O vacancy in the near-interface region of SiO₂ on polar-face 4H-SiC, amorphous SiO₂ on 4H-SiC(000-1) (C face), interface no. 2, 2.5 Å from the interface into the SiO₂, site with 2 Si nearest neighbours
functional: HISS
remark: one site in one model; the same calculation in HSE06 missed its lab check
(+2/0) charge transition level above the VBM of 4H-SiC: 0.74 eV